Simulation summary

formula  symmetry  method  remark  energy of mixing ΔE_mix (reference states: CsKNa2Te2 and CsKNa2Se2, both in space group P21/m) [meV/atom]
CsKNa2TeSe  Pm  DFT-LDA  doubtful: it includes the strain energy of another functional's geometry  8.938
Cs2K2Na4TeSe3  Pm  r2SCAN meta-GGA  -  11.83